According to r²SCAN, Cu3Ra4TeO12 (C2/m) has a formation energy of -1.7 eV atom⁻¹.

According to r²SCAN, Pd6RhCo (Fm-3m) has a formation energy of 0.0 eV atom⁻¹.

At the r2SCAN+rVV10 level, CsPbIO6 (P312) shows a formation energy of -0.9 eV atom⁻¹.

At the r²SCAN level, PtKSbTe4 (P2/m) (spin-unpolarized) shows a formation energy of -0.4 eV atom⁻¹.